Calculated properties

[r²SCAN] RhCo6Al (P-6m2): net moment = 1.33 μB/atom
[r²SCAN] CaScSb2 (I4/mmm), under biaxial strain of +3.6% in the (001) plane: volume = 30.1 Å³/atom
[PBEsol+SOC] CrSCl (Pmmn): largest spin moment on one atom = 2.896 μB, largest orbital moment on one atom, in size = 0.025 μB
[GGA-PBEsol] rutile SnO2 (P42/mnm): hole mass (harmonic mean over directions) = 1.403 m_e
[mBJ] MgB4 (Pnma), under biaxial strain of +2.4% in the (001) plane: mean electron mass = 0.47 m_e
[r²SCAN] Ag4Au5Pd (P2/m): volume = 17.1 Å³/atom
[r²SCAN] ordered Sn2PbS0.5Te2.5 (P3m1), uniaxial strain ∥ [11-20]: -3%: volume = 32.1 Å³/atom
[HSE] Pt4Cd3Al (I4/mmm): volume = 16.4 Å³/atom